Computed values

crystal & symmetry & case & method & remark & result \\
\hline
amorphous SiO2 with 4.1×10¹⁴ OH/cm² & - & reaction O-H* + O-Ni(acac)* → (O)2Ni* + Hacac (later ligand exchange; following O-H* + Ni(acac)2 → O-Ni(acac)* + Hacac; the grafted Ni is bonded to one O, one OH and one Si of the surface), 1.45 nm² simulation cell & HSE06-D3(BJ)//r2SCAN+rVV10 & not checked against measurements; a structure isn't fully relaxed; one patch of a glass that a learned potential made & overall reaction energy to separated products, best site found 2.12 eV \\
interstitial Ti in amorphous Si2N2O & - & q = +3, E_F = E_g/2 above the VBM, average of the lowest-energy sites of all cells & DD-PBE0 on r2SCAN geometries & not checked against measurements; a learned potential made the glass; the guest binds to a flaw of the glass in some cells & solution energy relative to an isolated Ti atom -2.21 eV \\
the reaction Rh(CH2CHCH2)3* → Rh(CH2CHCH2)2* + CH2CHCH2* on Rh(111) precovered with 5.1 H per nm² & - & 1.57 nm² cell & r2SCAN+rVV10//rev-vdW-DF2 & the same calculation in rev-vdW-DF2 missed its lab check on clean surfaces' barriers; DFT didn't follow the whole path; the slab's lower magnetic state isn't used & E_TS relative to the gas-phase reactant -2.90 eV \\
Mo(C6H6)(CO)3 adsorbed on Mo(110) precovered with 9.1 CO per nm² & - & 1.75 nm² cell & rev-vdW-DF2 & - & shortest Mo_ads–Mo_surf distance 2.84 Å; minimum bond length from adsorbed-species carbon to surface molybdenum 2.17 Å; minimum bond length from adsorbed-species oxygen to surface molybdenum 2.10 Å; largest Mo-C bond length inside the adsorbate 2.43 Å; maximum C-C bond length within the adsorbate 1.42 Å; largest C-O bond length inside the adsorbate 1.35 Å \\
ruthenium monoaluminide & Pm-3m, #221 & substitutional vanadium on the Al site & RPBE on r2SCAN geometries & not checked against measurements & solution energy of V relative to bulk V and bulk Al -0.01 eV \\
amorphous In-Ga-O with In:Ga = 1:5 & - & Ga atom (with a share of the trapped electrons; neighbours O at 1.89, 2.05 and 2.08 Å; H at 2.08 Å; nearest metal Ga at 2.77 Å; 1.44 Å from the defect) at an O vacancy holding one H (charge -1; as H on metal; the missing O was bonded to 4 Ga; nearest metals Ga at 1.4 Å, Ga at 1.8 Å, Ga at 2.3 Å, Ga at 2.5 Å and Ga at 3.3 Å) & r2SCAN meta-GGA & not checked against measurements; a learned potential made the glass; it may ionize in a larger cell; metals trap two of the electrons, and in HSE06 such forms are almost never as stable as charge +1; without the cell's charged background, about 0.2 eV higher per unit of positive charge; with the core hole its sign may differ & Ga 1s binding energy shift in the initial-state approximation, relative to the Ga mean in the pristine film -0.06 eV; initial-state Ga 1s core-level shift (CLS) from the same atom's binding energy in the pristine structure -0.25 eV \\
cubic diamond (carbon) & - & Al_C-Mg_C associate, charge -1, atom: Al with 6 C at 1.87 to 2.27 Å and 1 Mg at 2.19 Å, part of the defect & PBEsol ΔSCF on r2SCAN geometries & such values missed their lab check, which had only other elements; one k-point can split like atoms by about 0.3 eV & Al 2p binding energy minus that of aluminum substituting for carbon in charge state -1 0.90 eV \\
surface reaction Si2Cl6(a) → 2 SiCl3(a) on Si-terminated NbSi2 (10-12) precovered with 16.9 Nb per square nanometre & - & periodic surface cell of 1.53 square nanometres & RPBE//rev-vdW-DF2 & the surface itself rearranges; the layer rearranges into a lower form than its reference; the layer is metastable; the clean surface's value is doubtful; only an estimate, as no saddle converged; a reactant or product has no intact minimum & E_TS(covered) − E_TS(clean), both relative to the gas phase -1.73 eV \\
additional B atom in a-Ti37Al27C36 & - & in one cell, at the highest saddle of the easiest endless path, with nearby atoms Al 2.15, Ti 2.21, Al 2.28, Ti 2.29 Å away, without zero-point energy & PBEsol on rescaled r2SCAN geometries & not checked against measurements; for H in metallic glasses such barriers are mostly above the measured ones; a learned potential made the glass & apparent activation energy of permeation per atom, α-rhombohedral B reference 1.28 eV; diffusion activation energy E_D 2.29 eV \\
alpha-quartz GeO2 & P3121 & interstitial F & r2SCAN with HSE06 band edges & a lower state may be missing; the host's gap may be too narrow & (0/-) acceptor level above the valence band 2.25 eV; (0/-) acceptor level below the conduction band 3.23 eV \\
titanium disilicide & Fddd, #70 & free-standing 0.62 nm thick (010) film, shortest axis: a, longest axis: c, atomic layers: 9, termination: Si on both faces (cut 0.72 Å above the next Ti layer), top-face adsorbate: ordered F, coverage: 4.9 atoms/nm², temperature: 300 K, transport direction: [10-1] & r2SCAN meta-GGA & not checked against measurements & Sharvin conductance per unit width with E_F shifted by -0.2 eV 3.04 G₀/nm; Sharvin conductance per unit width with E_F shifted by -0.1 eV 2.41 G₀/nm; Sharvin conductance per unit width with E_F shifted by +0.1 eV 2.30 G₀/nm; Sharvin conductance per unit width with E_F shifted by +0.2 eV 2.79 G₀/nm \\
orthorhombic (Pca2_1) HfO2(001) ferroelectric capacitor with Zr-terminated ZrB2(0001) electrodes at zero bias & - & single-domain film of 8 cation layers, sharp interfaces, ZrB2 (AlB2 structure) strained to the film lattice, P relative to cubic fluorite & r2SCAN+rVV10 & this method missed its lab check; includes any change in the interface's bonding & change in electron barrier height on polarisation reversal (pointing away from the electrode minus towards it) 0.64 eV; effective screening length 0.059 Å \\
interstitial hydrogen close to the interface of a HfO2/SiO2 bilayer on (001)-oriented Si0.75Ge0.25 biaxially strained to the Si lattice constant & - & 0.6 Å into the Si0.75Ge0.25 from interface 1, the upper (001) face of Si0.75Ge0.25 against SiO2, bonded to 2 Si at charge +1, bonded to 1 Si at charge -1 & TASK & one site in one model; its rebonding leaves an atom further out short of a bond; the same calculation in HSE06 missed its lab check & effective Hubbard correlation energy U of the defect at charge 0 -0.42 eV \\
a single Pd adatom on Ir(100) & - & - & transition-state theory on r2SCAN+rVV10 & this method missed its lab check on barriers & single-path hopping rate in the most favourable direction at 25 °C 0.0045 s⁻¹; single-path hopping rate in the most favourable direction at 100 °C 4.3 s⁻¹; single-path hopping rate in the most favourable direction at 250 °C 10000 s⁻¹; single-path hopping rate in the most favourable direction at 400 °C 790000 s⁻¹ \\
decomposition of SiH2Cl2* to SiHCl2* + H* over Ni/Si-terminated NiSi(111) in the presence of preadsorbed atomic chlorine (6.9 atoms/nm²) & - & periodic surface cell of 1.16 square nanometres & harmonic transition-state theory on RPBE//rev-vdW-DF2 & the reactant is unbound in this method, so this means little & decadic logarithm of the forward rate coefficient in s⁻¹ at 200 °C -2.8; decadic logarithm of the forward rate coefficient in s⁻¹ at 300 °C -0.3; decadic logarithm of the forward rate coefficient in s⁻¹ at 400 °C 1.5 \\
β-ZrF4(100) surface & - & reaction Zr(OH)2* + F* + H2O(g) → Zr(OH)3* + HF(g) at a top Zr atom (originally bonded to 6 F), in-plane supercell area: 1.54 nm2 & RPBE//r2SCAN+rVV10 & not checked against measurements & energy of reaction for ligand uptake 0.51 eV \\
amorphous In-Ga-Zn oxide (In:Ga:Zn = 4:1:1) & - & Zn atom (bonded to 4 O; 2.31 Å from the defect) at an O vacancy holding two H (charge +2; as one H on metal and a hydroxyl; the missing O was bonded to 3 In and 1 Zn; nearest metals In at 2.1 Å, In at 2.3 Å, Zn at 2.3 Å, In at 2.6 Å and Ga at 3.3 Å) & r2SCAN meta-GGA & not checked against measurements; a learned potential made the glass; without the cell's charged background, about 0.2 eV higher per unit of positive charge; with the core hole its sign may differ & Zn 1s binding energy shift in the initial-state approximation, relative to the Zn mean in the pristine film 1.02 eV; initial-state Zn 1s core-level shift (CLS) from the same atom's binding energy in the pristine structure 1.33 eV \\
zinc-blende InP & F-43m & Sn on In's site next to a vacancy of P, charge +2, atom: P with 3 In at 2.57 to 2.59 Å and 1 Sn at 2.61 Å, 2.6 Å from the defect & HSE06 ΔSCF on r2SCAN geometries & such values missed their lab check, which had only other elements; one k-point can split like atoms by about 0.3 eV & P 2p core-level shift relative to the perfect crystal 0.48 eV \\
polar orthorhombic (Pca21) HfO2 with Al on 3.12% of the cation sites and H on 1.56% of the anion sites & - & stress-free, one quasi-random Hf31AlO63H cell, single domain, axis 1 the long one and 3 along the polarization as counted from fluorite & DFT-LDA & not checked against measurements & stiffness matrix element C11 416 GPa; stiffness matrix element C22 408 GPa; stiffness matrix element C33 392 GPa; stiffness matrix element C23 137 GPa; stiffness matrix element C13 131 GPa; stiffness matrix element C12 167 GPa \\
bare W(110) & - & C atom (bonded to 3 H and C; C-C 1.53 Å; one of 2 alike) of intact adsorbed AlEt3, coverage 0.88 per nm² & RPBE ΔSCF on r2SCAN+rVV10 geometries & not checked against measurements; at best metastable, as a reacted form is lower & core-level C 1s binding-energy shift (relative to C bonded to 3 H and C in gaseous AlEt3, after adding the adsorbate-free surface's work function) -0.94 eV \\
the reaction N(CH3)2* → CH3NCH2* + H* on D023-ZrAl3(110) & - & - & non-spin-polarized r2SCAN+rVV10//rev-vdW-DF2 & the same calculation in rev-vdW-DF2 missed its lab check; these minima needn't be the lowest & forward energy barrier measured from the nearest reactant-side minimum along the reaction path 1.673 eV; reverse barrier from the local minimum just after the transition state 0.032 eV \\
molecular O2 trapped interstitially in an amorphous In/Ga/Zn oxide, In:Ga:Zn = 1:4:1 & - & E_F at the conduction band minimum, O2 gas reservoir, average for sites adjoining voids & HISS & a learned potential made the glass; not checked against measurements, and a related check on crystals missed; without dispersion & E^f (q = 0) 1.17 eV; E^f (q = -1) -0.14 eV; E^f (q = -2) -1.22 eV \\
interstitial H near the interface of SiO2 on relaxed Si0.5Ge0.5(001) & - & 8.6 Å into the Si0.5Ge0.5 from interface 1, bonded to 2 Si at charge +1, bonded to 1 Si at charge -1 & r2SCAN meta-GGA & one site in one model; one charge is only metastable; the same calculation in HSE06 missed its lab check & E(0/-1) − E_V, with E_V of Si0.5Ge0.5 -0.03 eV \\
Si(100)-2×1 fully covered by Cl-Si-Si-Cl dimers & - & one impact of a neutral 5 eV Cl atom, normal-incidence trajectory, lateral offset 1.91 Å from Si (1.2 Å below top) and 0.14 Å from Si (2.5 Å below top), T = 0 K & r2SCAN molecular dynamics & not checked against measurements; one trajectory, not a mean & z_top − z_Cl for the Cl that stays, relaxed, with z_top the host's highest atom -0.9 Å; number of the slab's bonds left broken between the atoms that remain, after relaxing 1; post-relaxation number of new bonds between the remaining slab atoms 0.00 \\